First-principles data

reaction Ru(dmbd)(CO)3* + O* → Ru(CO)3* + CH3C(CH2)C(CH3)CH2O* on Ru(10-15), dmbd: 2,3-dimethylbutadiene by rev-vdW-DF2 (remark: this method missed its lab check; only an estimate, as no saddle converged) => activation energy E_a (reference: reactants adsorbed separately) 2.60 eV